K2ZnI4 [P21/m]
functional: r²SCAN
formation energy: -1.3 eV per atom

SnHf2Sc [#63]
functional: r2SCAN+rVV10
formation energy: -0.5 eV per atom

Y2CuS [Cmcm]
functional: r²SCAN
formation energy: -1.3 eV per atom

Ba2TiO4 [I4/mmm]
functional: HSE
formation energy: -3.1 eV per atom
experimental value: Ba2TiO4 (P21/c): formation enthalpy -2243 kJ/mol (298 K)

AlTi3H [#221], non-spin-polarized
functional: r²SCAN
formation energy: -0.4 eV per atom

GaIrTh [#189]
functional: GGA-PBEsol
formation energy: -0.9 eV per atom

Hg2NiTeO6 [R-3]
functional: r²SCAN
formation energy: -0.8 eV per atom

ordered Hf0.5Ti0.5Ru [#123]
functional: r²SCAN
formation energy: -0.8 eV per atom

Y16Hf15TiO56 [R-3m]
functional: r²SCAN
formation energy: -3.8 eV per atom

AlNi2Lu2 [#71]
functional: GGA-PBEsol
formation energy: -0.6 eV per atom

InHg2CuSe4 [#8]
functional: r2SCAN+rVV10
formation energy: -0.4 eV per atom

SrGe2O5 [#64]
functional: r²SCAN
formation energy: -2.2 eV per atom

Sn3KAs3 [#62]
functional: r2SCAN+rVV10
formation energy: -0.3 eV per atom

Ir8Ni [#139]
functional: r²SCAN
formation energy: 0.0 eV per atom

Nb5Se2S2 [#12]
functional: r²SCAN
formation energy: -0.9 eV per atom

Cd8Cu16Si8TeSe24S7 [#8]
functional: r2SCANh
formation energy: -0.6 eV per atom

GaSr2Se4 [#14]
functional: r2SCAN+rVV10
formation energy: -1.6 eV per atom

Hf2TiSi2 [P4/mbm]
functional: r²SCAN
formation energy: -0.8 eV per atom

InMg7Bi16O48 [#69]
functional: r²SCAN
formation energy: -1.4 eV per atom

Cu2Y7Te2 [#44]
functional: HSE
formation energy: -0.7 eV per atom

Mg31AgO32 [#123]
functional: r2SCAN0
formation energy: -2.9 eV per atom

CdI2-type TiTe2
functional: rev-vdW-DF2
formation energy: -0.7 eV per atom
experimental value: formation enthalpy -50.9 kcal/mol

Sr8Y3Cu8CrNb4O32 [P1]
functional: r2SCAN+U
formation energy: -2.6 eV per atom

Ga2GeTe [I-42d]
functional: r²SCAN
formation energy: -0.2 eV per atom

GaCd2CuSeS3 [#8]
functional: r²SCAN
formation energy: -0.7 eV per atom

Y3C [#12]
functional: r2SCAN+D4
formation energy: -0.3 eV per atom

NiTaSi [#62]
functional: r2SCAN+rVV10
formation energy: -0.7 eV per atom

Bi12Pd4Sr [#204]
functional: r2SCAN+rVV10
formation energy: -0.3 eV per atom

InHgCuTe3 [#8]
functional: r²SCAN
formation energy: -0.3 eV per atom

InSc2N [#194]
functional: r²SCAN
formation energy: -1.3 eV per atom

TbBiO2Cl2 [P4mm]
functional: r2SCAN+rVV10
formation energy: -2.5 eV per atom

IrRu3O8 [#71]
functional: r²SCAN
formation energy: -1.1 eV per atom